Computed values

## Pb2In2Se5 (P-3m1), on the lattice of Pb2Bi2Se5
LDA results
remark: without LO-TO splitting
ω<sub>max</sub>(Γ): 178 cm^-1